{"compound": "Ni₂TaSi", "space_group": "Cmcm", "method": "r²SCAN", "formation energy [eV per atom]": -0.5}
{"compound": "TbTiTaN₄", "space_group": "Pbca", "method": "r2SCAN+rVV10", "formation energy [eV per atom]": -1.7}